DFT results

r2SCAN meta-GGA predicts that Sr2Pt4Sb3As (space group P-4m2) has a formation energy of -0.85 eV per atom. r2SCAN+rVV10 gives Cs₃Sr₂CaBr₉ (space group P3̄m1, No. 164) a nearest neighbours (Ca–Br) of 2.83 Å, a nearest neighbours (Sr–Br) of 2.95 Å and a nearest neighbours (Cs–Br) of 4.11 Å. r2SCAN meta-GGA gives rutile PdO₂ an interband ε2 (0.5 eV) of 5.9, an interband ε2 (0.75 eV) of 2.5, an interband ε2 (1 eV) of 2.7, an interband ε2 (1.25 eV) of 5.1, an interband ε2 (1.5 eV) of 5.5 and an interband ε2 (2 eV) of 4.0. HSE06 hybrid DFT gives DyFe₂PaO₈ (space group I4̄m2, No. 119) (remark: 4f moments left out) a sizes of the largest moments within atomic spheres (Fe) of 3.81 μB and a sizes of the largest moments within atomic spheres (O) of 0.14 μB. r2SCAN meta-GGA gives HfZrAuC (space group R3m) a wavelength (dip in reflectance) of 390 nm and a reflectance (dip in reflectance) of 36 %. r2SCAN meta-GGA gives AlAmO₃ (space group I4/mcm, No. 140) a states at Fermi level with spin-orbit coupling of 0.23 per eV per atom. r2SCAN meta-GGA gives NaInP₂S₇ (space group C2, No. 5) an electron effective mass of 1.70 electron masses. r2SCAN meta-GGA gives DyHoO₂Te (space group P2₁/m, No. 11) an electrons per atom (filled shells, Te 5s) of 1.7, a band centre from the valence band top (filled shells, Te 5s) of -10.50 eV, an electrons per atom (filled shells, Te 5p) of 4.7 and a band centre from the valence band top (filled shells, Te 5p) of -1.92 eV.